Task: estimate the r2SCAN result for a missing Al atom adjacent to Sc substituting for Al in w-AlN (charge -3, atom: N with 3 Al at 1.78 to 1.80 Å, 2.1 Å from the defect).
Answer: ground-state Bader charge of N -2.33 e and Bader charge difference Δq of N (defective minus pristine crystal) 0.07 e

Task: estimate the r2SCAN on r2SCAN+rVV10 geometries result for an N atom (bonded to 2 C and Ta, and to Ta of the surface; N-C 1.47 Å, N-Ta 2.49 Å, N-surface Ta 2.23 Å) of intact adsorbed Ta(NMe2)5 on TaN(100) (cubic, clean, distorted) (adsorbate coverage of 0.65 per nm²) (remark: the thin slab distorts; the surface is metastable, as it has a lower form; partly dissociated, with a bond stretched by over 18%).
Answer: Bader charge on N in the ground state -1.25 e, Bader charge of N with the core hole (hole charge included) -1.18 e and Bader electrons gained by the adsorbate upon core-hole creation (overestimates the charge transfer) 0.57